## amorphous SiO2 with 4.1 OH per nm², Ti atom (bonded to 4 O, and to O of the surface) of intact adsorbed Ti(OMe)4, coverage 0.69 per nm²
HSE06 ΔSCF on r2SCAN+rVV10 geometries results
remark: not checked against measurements; one small patch, and a learned potential made the glass; the surface is metastable, as it has a lower form; less sure for a transition metal in a compound
core-level Ti 2p3/2 binding-energy shift (relative to Ti bonded to 4 O in gaseous Ti(OMe)4): 0.67 eV